At the GGA-PBEsol level, beta-MoB (Cmcm) (+2.4% biaxial strain in the (100) plane) shows a lowest optical phonon at the zone centre (negative if imaginary) of 196.3 cm⁻¹.
According to TASK, MgSnF6 (Fm-3m) has a calculated smallest direct gap of 7.956 eV.
At the r2SCAN+D3(BJ) level, orthorhombic ZnHgMg2Te4 (Pmm2) (under biaxial strain of -0.8% in the (100) plane) shows an energy relative to the unstrained cell of 0.935 meV/atom and a mean in-plane stress, positive in tension of -0.582 GPa.
At the r²SCAN level, cubic Sr3PBr3 (Pm-3m) (in the unit cell of Ca3PBr3) shows a lowest optical phonon at the zone centre (negative if imaginary) of -25.73 cm⁻¹, a mean electronic relative permittivity of 4.736 and a birefringence (extraordinary less ordinary index) of 0.000.
At the GGA-PBEsol level, RhPd5 (P4/mmm) (-2% biaxial strain in the (100) plane) shows a volume of 14.1 Å³/atom.
At the WC level, tetragonal MgCaBa (I4mm) (under biaxial strain of -1% in the (110) plane) (remark: doubtful: it relaxed to a cell whose proportions differ from the given one's by over 8%) shows a volume of 37.6 Å³/atom.
At the GGA-PBEsol level, tetragonal Cu8Ag (I4/mmm) (under biaxial strain of +2.4% in the (001) plane) (remark: without LO-TO splitting) shows a top optical phonon of 254 cm-1.
According to vdW-DF3-opt1, tetragonal Fe2SiGe (P4/mmm) has a calculated band gap of 0.00 eV.
At the GGA-PBEsol level, rhombohedral ZnSc2O4 (R3m) shows an energy of formation of -2.91 eV/atom.
At the evGW0@PBEsol level, RbKO (P42/mmc) shows a calculated band gap of 2.95 eV.
At the PET-OMat-S (machine-learned potential) level, hexagonal AlAgV4C2 (P-6m2) shows a lowest optical phonon at the zone centre (negative if imaginary) of 71.69 cm⁻¹.
At the MACE-MPA-0 (machine-learned potential) level, orthorhombic NiFe3Mn4 (Fmm2) shows a shear modulus (Hill average) of 93.30 GPa, a Young's modulus (Hill average) of 241.0 GPa, a highest zone-centre vibration of the computed cell of 238.2 cm⁻¹, an energy of mixing from MnFe and MnNi in the Pmmn structure of 15.88 meV/atom, a Poisson's ratio (Hill average) of 0.291 and a longitudinal speed of sound in a polycrystal of 6.044 km/s.